{"compound": "Al2NiSr", "space_group": "Cmcm", "method": "HISS", "computed Eg [eV]": 0.00}